DFT results

[r2SCAN+rVV10] Ba2SnO4 (001) with a Ba3Nb2O8 (01-12) overlayer: work of separation = 0.614 J/m², shortest distance across = 2.50 Å, interface dipole = 0.411 eV
[r2SCAN+rVV10] C2/m Ni3Sn4(20-1) on Fddd Ag2SeO4(111) (remark: this method failed a lab check: work of separation): work of separation = 1.33 J/m²
[r2SCAN+rVV10] Fm-3m Au(110) on P3121 BaZnO2(01-12), fit 2 (remark: this method failed a lab check: work of separation): work of separation = 1.23 J/m²
[r2SCAN+rVV10] Ti5Si4 (001) with a WSi2 (001) overlayer: work of separation = 4.15 J/m², shortest distance across = 2.33 Å, contact potential = 0.607 eV
[r2SCAN+rVV10] TiN (100) with a Ba3SnO (100) overlayer, fit 2: work of separation = 0.946 J/m², shortest distance across = 2.90 Å, contact potential = -0.174 eV
[r2SCAN+rVV10] BeO (10-10) with a CuCrO2 (11-20) overlayer: work of separation = 1.04 J/m², shortest distance across = 1.66 Å, interface dipole = -0.0463 eV
[r2SCAN+rVV10] I41md TaAs(001) on Fd-3m MgCu2(100), fit 2: work of separation = 1.43 J/m², shortest distance across = 2.44 Å, contact potential = 0.0698 eV
[r2SCAN+rVV10] InGaO3 (0001) with a CsS (011) overlayer: work of separation = 0.384 J/m², shortest distance across = 3.01 Å, interface dipole = -3.09 eV